Computed values

Compound, Space group, Case, Functional, Remark, Result
free pair of neutral strontium and silver atoms, -, lowest-energy electronic state found, scalar-relativistic r2SCAN, -, highest occupied orbital eigenvalue ε_H at 0.7 Å -3.02 eV; highest occupied orbital eigenvalue ε_H at 0.8 Å -2.89 eV; highest occupied orbital eigenvalue ε_H at 0.9 Å -2.72 eV; highest occupied orbital eigenvalue ε_H at 1 Å -2.71 eV; highest occupied orbital eigenvalue ε_H at 1.1 Å -2.73 eV; highest occupied orbital eigenvalue ε_H at 1.2 Å -2.72 eV
"HfO2 in the tetragonal P42/nmc structure with La replacing 18.8% of the cations, charge-balanced by vacancies on 4.69% of the O sites", -, "zero stress, one Hf26La6O61 special quasirandom structure (SQS)", r2SCAN+rVV10, "the tetragonal cell is distorted, and is tetragonal only on average", volume/cation 34.94 Å3
gaseous C3H3N2 (SMILES C1=C[N]N=C1), -, -, ωB97M-V//ωB97X-D3(BJ), not checked against measurements, IE_ad 9.49 eV
sp²-bonded amorphous phase of BN, -, "one Kr atom, most stable site in a single supercell, center 3.07 Å from the nearest unperturbed host atom, shortest guest–host distance d(Kr–B) = 3.14 Å", rev-vdW-DF2 on r2SCAN+rVV10 geometries, not checked against measurements; the glass is a bond-switching model, "E_sol (vs. free gas, < 0 if bound) -0.26 eV"
amorphous InGaZnO4 quenched at 270 K/ps, -, "O atom (bonded to 2 In and 1 Ga; 3.45 Å from the defect) at interstitial H (charge -1; as a hydroxyl; nearest metals Ga at 2.4 Å, In at 2.5 Å, Zn at 2.5 Å, In at 2.8 Å and In at 2.8 Å)", r2SCAN, "not checked against measurements; a learned potential made the glass; metals trap two of the electrons, and in HSE06 such forms are almost never as stable as charge +1; includes a lasting rearrangement of the glass; without the cell's charged background, about 0.2 eV higher per unit of positive charge; with the core hole its sign may differ", initial-state oxygen 1s core-electron binding energy minus its mean value in the film without defects -0.46 eV; initial-state ΔBE(O 1s) vs. the same atom without the defect -0.09 eV
amorphous 1:3:6 indium-gallium-zinc oxide, -, "O atom (bonded to 2 Ga and 1 Zn; 3.47 Å from the defect) at interstitial H (charge -1; as a hydroxyl; nearest metals Zn at 2.5 Å, Zn at 2.6 Å, Zn at 2.7 Å, Ga at 2.8 Å and Ga at 2.8 Å)", r2SCAN, "not checked against measurements; a learned potential made the glass; metals trap two of the electrons, and in HSE06 such forms are almost never as stable as charge +1; without the cell's charged background, about 0.2 eV higher per unit of positive charge; with the core hole its sign may differ", initial-state oxygen 1s core-electron binding energy minus its mean value in the film without defects -0.15 eV; initial-state ΔBE(O 1s) vs. the same atom without the defect 0.02 eV
(110) face of silicon in which every outermost atom carries one hydrogen atom, -, "reaction PH3 → PH2* + H* (opening one of the surface's Si-Si bonds), 1.25 nm² supercell, gas pressure 10 Pa", transition-state theory on optB88-vdW//r2SCAN+rVV10, r2SCAN+rVV10 missed its lab check on sticking probabilities, "Arrhenius activation energy of the reaction from the adsorbed state at 250 °C 1.83 eV; log10 of the rate constant from the adsorbed state in s⁻¹ at 250 °C -6.7; log10 k_r (reverse reaction, k_r in s⁻¹) at 250 °C -1.5; log₁₀ of the forward reaction rate per surface site (s⁻¹) at 250 °C, back reaction ignored -14.5"
the reaction H2* → 2 H* on Co(0001), -, -, rev-vdW-DF2, "this method missed its lab check; a stray imaginary mode, so a lower structure may lie near; it probably has a faster way to split; DFT didn't follow the whole path", forward activation barrier from the adsorbed reactant 0.29 eV; transition-state energy relative to the gas-phase reactant 0.00 eV
an adlayer of CH3C on Al/Rh-terminated RhAl(110), -, 1.01 nm² cell, rev-vdW-DF2, -, "WF at 4.9 per nm² 4.13 eV; q_Bader per adsorbate (average, 4.9 nm⁻²) -0.91 e; WF at 5.9 per nm² 3.72 eV; q_Bader per adsorbate (average, 5.9 nm⁻²) -0.76 e; WF at 6.9 per nm² 3.68 eV; q_Bader per adsorbate (average, 6.9 nm⁻²) -0.82 e"
beta-Si3N4, -, "carbon–oxygen complex (C(N)–O(i)), charge +2, spin 1/2, on the N site with 3 Si at a mean 1.73 Å, about C1 symmetry, nucleus: Si with 3 N at 1.67 to 1.70 Å and 1 O at 1.78 Å, 2.62 Å from the atom with the most spin", PBEsol on HSE06 geometries, the isotropic part lacks core polarization, ²⁹Si isotropic hf coupling (A_xx + A_yy + A_zz)/3 -33.8 MHz; ²⁹Si anisotropic HFCC A_aniso (A∥ = A_iso + 2A_aniso) -2.70 MHz
gas-phase dissociative ionization e⁻ + SbMe2(SMe) → SbMe(SMe)⁺ + CH3 + 2 e⁻, -, -, ωB97M-V//ωB97X-D3(BJ), not checked against measurements, thermochemical reaction threshold ΔE(0 K) 9.44 eV
the gas-phase dissociative ionization e⁻ + WCl5(OMe2) → WCl4(OMe2) + Cl⁺ + 2 e⁻, -, -, B2GP-PLYP-D3(BJ)//ωB97X-D3(BJ), not checked against measurements, thermochemical reaction threshold ΔE(0 K) 15.76 eV
gaseous SeCl(SH), -, name: chloro(sulfanyl)selenium, PBE0-D3(BJ)//ωB97X-D3(BJ), not checked against measurements, vertical ionization energy 9.22 eV; IE_ad 8.85 eV; electron affinity (vertical) 0.51 eV; EA (adiabatic) 1.87 eV; anion VDE 3.34 eV
Ta(CH3O)3* → Ta(CH3O)2* + CH3O* on the N-terminated ε-TaN(10-11) surface, -, -, harmonic transition-state theory on RPBE//rev-vdW-DF2, -, "log10 of the forward rate constant in s⁻¹ at 200 °C 8.1; log10 of the forward rate constant in s⁻¹ at 300 °C 9.0; log10 of the forward rate constant in s⁻¹ at 400 °C 9.6; log10 of the reverse rate constant in s⁻¹ at 300 °C, per site at unit coverages 4.4"
amorphous 1:2:1 indium-gallium-zinc oxide, -, "Zn atom (neighbours O at 1.89, 1.89 and 1.91 Å; H at 1.86 Å; nearest metal Zn at 3.04 Å; 1.86 Å from the defect) at an O vacancy holding two H (charge +1; as H2; the missing O was bonded to 2 In, 1 Ga and 1 Zn; nearest metals Zn at 2.3 Å, In at 2.3 Å, In at 2.5 Å, Ga at 2.5 Å and In at 3.3 Å)", LAK on r2SCAN geometries, not checked against measurements; a learned potential made the glass; the isotropic part lacks core polarization; this form is never the stable one in HSE06, isotropic ⁶⁷Zn hyperfine coupling constant 53.2 MHz; ⁶⁷Zn hyperfine principal value (smallest in magnitude) 45.2 MHz; ⁶⁷Zn hyperfine principal value (intermediate in magnitude) 47.1 MHz; principal ⁶⁷Zn HFCC (largest in magnitude) 67.3 MHz
MoN, Pnma, "interstitial H, another low site, H next to 1 N, 1.08 Å from the nearest ideal N site", r2SCAN, "rough, from a coarse k-mesh", relaxation volume 4.4 Å3
m-HfO2, -, "selenium-for-oxygen substitution (Se(O)), 3-fold Hf-coordinated O site, mean distance 2.08 Å, total magnetic moment 0 μB for q = +2 and 1 μB for q = +1", HISS + one-dimensional multiphonon theory with HSE06 coupling, "it has rearranged away from the named sites; one charge is never the lowest (negative U); from an extrapolated curve; other routes probably dominate; depends on where the coupling is taken; such values missed their lab check badly, and real capture can be far faster", "direct multiphonon electron capture cross-section at 300 K, charge state +2 4.9e-17 cm²"
InF3(01-12) slab, -, "reaction In* + 3 F* + 3 SiH4(g) → In vacancy + InH3(g) + 3 SiH3F(g) at a top In atom (originally bonded to 6 F), cell area 1.17 nm²", HSE06-D3(BJ)//r2SCAN+rVV10, r2SCAN+rVV10 missed its lab check on which materials etch, net reaction energy per atom removed 2.66 eV
OsLa3, "Pnma, #62", "r2SCAN cell and atomic positions, with b > a > c", r2SCAN + Boltzmann transport with a constant mean free path, not checked against measurements, "relative resistivity change in a transverse magnetic field (orbital effect, averaged over three axes, B times mean free path of 100 T nm) 7.3 %; relative resistivity change in a transverse magnetic field (orbital effect, averaged over three axes, B times mean free path of 1000 T nm) 130 %; longitudinal Lorentz-force magnetoresistance Δρ/ρ_0 (three-axis mean, B × mean free path = 100 T nm) 3.8 %; longitudinal Lorentz-force magnetoresistance Δρ/ρ_0 (three-axis mean, B × mean free path = 1000 T nm) 41 %"
second intermediate in the aqueous cleavage of the Si-O bond of SiH(OH)2-OSiH3 (a cluster model of hydrogen silsesquioxane) by HF, -, "3 further explicit waters, etchant at 1 mol/L, associative path; at this point: adduct", B3LYP-D4/C-PCM, -, "internuclear distance of the scissile Si–O bond to the leaving group 1.943 angstrom; internuclear separation R(Si–F) of the new bond 1.699 angstrom; ∠(new bond, bond to LG) 179 degrees"
amorphous 1:4:1 indium-gallium-zinc oxide, -, "In atom (bonded to 5 O; to 6 O without the defect; 2.61 Å from the defect) at an O vacancy (charge +2; the missing O was bonded to 2 In and 1 Ga; nearest metals Ga at 2.2 Å, In at 2.5 Å, In at 2.6 Å, Ga at 3.1 Å and In at 3.4 Å)", LAK on r2SCAN geometries, "such values missed their lab check, which had only other elements; a learned potential made the glass", QCC C_Q for In-115 -84 MHz
tBuNH2 adsorbed on bare NiAl(110), -, "adsorbed without dissociation, 1.08/nm²", r2SCAN+rVV10, this method missed its lab check, adsorption energy (negative if bound) -1.22 eV
amorphous In-Ga-Zn oxide (In:Ga:Zn = 4:1:1), -, "In atom (bonded to 6 O; to 5 O without the defect; 3.80 Å from the defect) at an O vacancy (charge +2; the missing O was bonded to 2 In, 1 Ga and 1 Zn; nearest metals Ga at 2.3 Å, In at 2.3 Å, In at 2.5 Å, Zn at 2.7 Å and In at 3.6 Å)", r2SCAN, "such values missed their lab check, which had only other elements; a learned potential made the glass; includes a lasting rearrangement of the glass; the sign means little, as η is near 1", QCC C_Q for In-115 137 MHz; asymmetry η_Q of the quadrupole coupling tensor 0.97
"methylated amorphous SiO2 (a model of SiOCH), with 2.8 Si-CH3 and 1.4 OH per nm²", -, "reaction [CH3O3S]* + Ru(EtCp)2 → EtCp* + [CH3O3S]Ru(EtCp) (Ru(EtCp)2 = bis(ethylcyclopentadienyl)ruthenium) at a full inhibitor layer of methanesulfonic acid (bound by MeSO3H + OH* → CH3SO3* + H2O; 0.7 per nm²), 1.45 nm² cell", r2SCAN+rVV10, not checked against measurements; one patch of a glass that a learned potential made; the slab may have a lower form, "reaction energy to the adsorbed products, relative to the separated reactants 1.98 eV; reaction energy from the separated reactants to the separated products 2.57 eV"